Computed values

Crystal  Symmetry  Case  Functional  Result
Zn<sub>3</sub>TeO<sub>6</sub>  R-3, no. 148  -  r²SCAN+rVV10  mass per unit volume 6.29 g cm⁻³; energy of cohesion 3.95 eV/atom
UV<sub>2</sub>O<sub>7</sub>(SeO<sub>3</sub>)  P-1, no. 2  (10-1) slab  r²SCAN+rVV10  ionization potential (IP) 8.2 eV